{"compound": "W2SeO9", "space_group": "P4/mmm", "system": "at 3 GPa", "method": "DFT (PBE)", "lattice parameter a [Å]": 3.790, "lattice constant c [Å]": 11.26, "volumetric mass density [g cm⁻³]": 6.062, "mean nearest-neighbour (NN) spacing [Å]": 1.879, "minimum first-shell coordination distance d_min of W [Å]": 1.892, "distance from tungsten to the furthest atom in its first coordination sphere [Å]": 1.911}
{"compound": "Co3Fe2MnNi2", "space_group": "Pmmm, #47", "method": "rVV10", "calculated bandgap [eV]": 0.0}